DFT results

## Bi3La6Sb2Se [C2/m]
r²SCAN+rVV10 results
La 5d PDOS per atom integrated over occupied states: 2.0
La 4f PDOS per atom integrated over occupied states: 0.2
band center ε_4f − EF of occupied La states: -1.73 eV
Bi 6s PDOS per atom integrated over occupied states: 1.6
band center ε_6s − EF of occupied Bi states: -10.63 eV
Bi 6p PDOS per atom integrated over occupied states: 3.7

## Bi2CaO9Sr3 [P-1]
r2SCAN results
Bi 6s PDOS per atom integrated over occupied states: 1.0
occupied Bi 6s band center relative to the valence band maximum: -8.31 eV
Bi 6p PDOS per atom integrated over occupied states: 1.1
occupied Bi 6p band center relative to the valence band maximum: -3.53 eV
O 2p PDOS per atom integrated over occupied states: 5.1
occupied O 2p band center relative to the valence band maximum: -1.42 eV

## InS3Sb [C2/m]
r²SCAN+rVV10 results
In 5s PDOS per atom integrated over occupied states: 1.0
occupied In 5s band center relative to the valence band maximum: -6.75 eV
In 5p PDOS per atom integrated over occupied states: 1.5
Sb 5s PDOS per atom integrated over occupied states: 1.9
occupied Sb 5s band center relative to the valence band maximum: -8.17 eV
Sb 5p PDOS per atom integrated over occupied states: 2.3

## BrClN2Sr4 [R-3m]
r2SCAN results
N 2p PDOS per atom integrated over occupied states: 4.9
occupied N 2p band center relative to the valence band maximum: -0.31 eV
Br 4p PDOS per atom integrated over occupied states: 5.7
occupied Br 4p band center relative to the valence band maximum: -4.16 eV
Cl 3p PDOS per atom integrated over occupied states: 5.8
occupied Cl 3p band center relative to the valence band maximum: -4.88 eV

## NiSb9Zr5 [P4/n]
r2SCAN results
Zr 4d PDOS per atom integrated over occupied states: 3.2
band center ε_4d − EF of occupied Zr states: -2.21 eV
Ni 3d PDOS per atom integrated over occupied states: 9.0
band center ε_3d − EF of occupied Ni states: -1.75 eV
Sb 5s PDOS per atom integrated over occupied states: 1.6
band center ε_5s − EF of occupied Sb states: -9.53 eV

## Ba3Cd2Sb4 [C2/m]
r²SCAN+rVV10 results
Ba 5p PDOS per atom integrated over occupied states: 6.0
band center ε_5p − EF of occupied Ba states: -13.74 eV
Cd 4d PDOS per atom integrated over occupied states: 10
band center ε_4d − EF of occupied Cd states: -8.99 eV
Sb 5s PDOS per atom integrated over occupied states: 1.8
band center ε_5s − EF of occupied Sb states: -8.87 eV

## C12H21BrO3 [P-1]
r²SCAN+rVV10 results
C 2p PDOS per atom integrated over occupied states: 2.9
occupied C 2p band center relative to the valence band maximum: -4.16 eV
H 1s PDOS per atom integrated over occupied states: 0.7
occupied H 1s band center relative to the valence band maximum: -4.61 eV
O 2p PDOS per atom integrated over occupied states: 4.6
occupied O 2p band center relative to the valence band maximum: -3.47 eV

## CaGaIrY [Amm2]
r2SCAN results
Ga 4p PDOS per atom integrated over occupied states: 2.6
band center ε_4p − EF of occupied Ga states: -2.35 eV

## LiNiScSn [F-43m]
r2SCAN results
Sn 5p PDOS per atom integrated over occupied states: 3.6
occupied Sn 5p band center relative to the valence band maximum: -2.96 eV

## Y3Ni3Ga8 [C2/m]
r2SCAN results
Ga 4p PDOS per atom integrated over occupied states: 2.2
band center ε_4p − EF of occupied Ga states: -3.43 eV

## Bi2Li3S6Y [C2/m]
r2SCAN results
Y 4d PDOS per atom integrated over occupied states: 1.8
Bi 6s PDOS per atom integrated over occupied states: 2.0
occupied Bi 6s band center relative to the valence band maximum: -9.78 eV
Bi 6p PDOS per atom integrated over occupied states: 2.1
S 3p PDOS per atom integrated over occupied states: 4.9
occupied S 3p band center relative to the valence band maximum: -2.22 eV

## C10H22Br2N2 [C2/c]
r²SCAN+rVV10 results
C 2p PDOS per atom integrated over occupied states: 3.0
occupied C 2p band center relative to the valence band maximum: -4.81 eV
H 1s PDOS per atom integrated over occupied states: 0.7
occupied H 1s band center relative to the valence band maximum: -5.25 eV
N 2p PDOS per atom integrated over occupied states: 3.6
occupied N 2p band center relative to the valence band maximum: -7.53 eV

## Cu2GaZn2 [C2/m]
r2SCAN results
Ga 4p PDOS per atom integrated over occupied states: 3.3
band center ε_4p − EF of occupied Ga states: -4.26 eV

## CrH10N4O8S2 [P-1]
r²SCAN+rVV10 results
S 3p PDOS per atom integrated over occupied states: 1.2
occupied S 3p band center relative to the valence band maximum: -9.08 eV
O 2p PDOS per atom integrated over occupied states: 4.8
occupied O 2p band center relative to the valence band maximum: -5.75 eV

## CuGeTe3Y [Pnma]
r²SCAN+rVV10 results
Y 4d PDOS per atom integrated over occupied states: 1.9
Cu 3d PDOS per atom integrated over occupied states: 9.7
occupied Cu 3d band center relative to the valence band maximum: -2.93 eV
Ge 4s PDOS per atom integrated over occupied states: 1.9
occupied Ge 4s band center relative to the valence band maximum: -7.26 eV
Ge 4p PDOS per atom integrated over occupied states: 2.2

## Cs3Ge2O7Tl [C2/c]
r2SCAN results
Cs 5p PDOS per atom integrated over occupied states: 5.9
occupied Cs 5p band center relative to the valence band maximum: -6.62 eV
Tl 6s PDOS per atom integrated over occupied states: 0.8
occupied Tl 6s band center relative to the valence band maximum: -5.46 eV
Tl 6p PDOS per atom integrated over occupied states: 0.8
occupied Tl 6p band center relative to the valence band maximum: -3.10 eV

## AsGePd5 [P4/mmm]
r2SCAN results
Pd 4d PDOS per atom integrated over occupied states: 9.3
band center ε_4d − EF of occupied Pd states: -3.45 eV
Ge 4s PDOS per atom integrated over occupied states: 1.5
band center ε_4s − EF of occupied Ge states: -9.10 eV
Ge 4p PDOS per atom integrated over occupied states: 2.6
band center ε_4p − EF of occupied Ge states: -4.47 eV

## SrRh6Sn3Si [P-6m2]
r2SCAN results
Rh 4d PDOS per atom integrated over occupied states: 8.5
band center ε_4d − EF of occupied Rh states: -2.33 eV
Sn 5s PDOS per atom integrated over occupied states: 1.4
band center ε_5s − EF of occupied Sn states: -7.86 eV
Sn 5p PDOS per atom integrated over occupied states: 2.7
band center ε_5p − EF of occupied Sn states: -3.31 eV

## Cl2Nd2O8Ti3 [Pbcn]
r2SCAN results
Nd 5d PDOS per atom integrated over occupied states: 1.2
occupied Nd 5d band center relative to the valence band maximum: -2.40 eV
Ti 3d PDOS per atom integrated over occupied states: 2.0
occupied Ti 3d band center relative to the valence band maximum: -2.87 eV
O 2p PDOS per atom integrated over occupied states: 4.9
occupied O 2p band center relative to the valence band maximum: -2.04 eV

## Ge2STe2 [Cmc21]
r²SCAN+rVV10 results
Ge 4s PDOS per atom integrated over occupied states: 1.8
band center ε_4s − EF of occupied Ge states: -7.40 eV
Ge 4p PDOS per atom integrated over occupied states: 2.2
Te 5s PDOS per atom integrated over occupied states: 1.8
band center ε_5s − EF of occupied Te states: -11.24 eV
Te 5p PDOS per atom integrated over occupied states: 4.0

## Ir2Si4Y3 [C2/m]
r2SCAN results
Y 4d PDOS per atom integrated over occupied states: 2.2
band center ε_4d − EF of occupied Y states: -2.77 eV
Ir 5d PDOS per atom integrated over occupied states: 8.1
band center ε_5d − EF of occupied Ir states: -3.65 eV
Si 3p PDOS per atom integrated over occupied states: 2.9
band center ε_3p − EF of occupied Si states: -3.65 eV

## Cl6CrTlZn [P312]
r²SCAN+U+rVV10 results
Tl 6s PDOS per atom integrated over occupied states: 2.0
occupied Tl 6s band center relative to the valence band maximum: -2.77 eV
Tl 6p PDOS per atom integrated over occupied states: 0.7
Zn 3d PDOS per atom integrated over occupied states: 10
occupied Zn 3d band center relative to the valence band maximum: -5.33 eV
Cr 3d PDOS per atom integrated over occupied states: 4.4

## As4Be2SiSn [I-4]
r2SCAN results
Sn 5s PDOS per atom integrated over occupied states: 1.3
occupied Sn 5s band center relative to the valence band maximum: -7.82 eV
Sn 5p PDOS per atom integrated over occupied states: 2.2
Si 3p PDOS per atom integrated over occupied states: 2.4
As 4s PDOS per atom integrated over occupied states: 1.4
occupied As 4s band center relative to the valence band maximum: -11.14 eV

## Sr2MgSbO6 [R-3]
r2SCAN results
Sb 5s PDOS per atom integrated over occupied states: 0.6
band center ε_5s − EF of occupied Sb states: -7.37 eV
Sb 5p PDOS per atom integrated over occupied states: 1.0
band center ε_5p − EF of occupied Sb states: -4.20 eV
O 2p PDOS per atom integrated over occupied states: 5.2
band center ε_2p − EF of occupied O states: -1.83 eV